Pt₄Ir₅ (No. 139) by the Boltzmann equation for a metal (r2SCAN, scaled by Ziman's formula, with PBEsol's spin-orbit correction) → Ziman resistivity ρ_e-ph at T = 77 K (r²SCAN plus SOC correction, if any) 4.03 micro-ohm cm
Ru₂CaGe₂ (No. 139) by r2SCAN → net magnetic moment μ 0.00 μ_B/atom
Al₁₆Ni₇Ti₆(111) (No. 225), no spin by r2SCAN → surface energy per unit area 1.87 J/m²
Bi₂Ba₃TeO₉ (No. 165) by r2SCAN+rVV10 → net magnetic moment μ 0.00 μ_B/atom